Computed values

HgSeSn3Te3 (space group Amm2, No. 38) was studied in PBEsol, where its shear modulus (VRH average) equals 16.91 GPa, its VRH Young's modulus equals 43.16 GPa, its Poisson's ratio from the Hill-averaged bulk and shear moduli equals 0.276, its polycrystalline longitudinal sound velocity equals 2.763 km/s, its transverse elastic wave velocity in the polycrystal equals 1.536 km/s and its Debye temperature from elastic wave velocities equals 164.8 K.
Within MS2, IrTi (space group Cmmm, No. 65) (+0.75% biaxial strain parallel to (001)) is found to have a theoretical Eg of 0.00 eV. In the lab, unstrained IrTi (phase not stated) shows a band gap of 0 eV (a metal, no gap).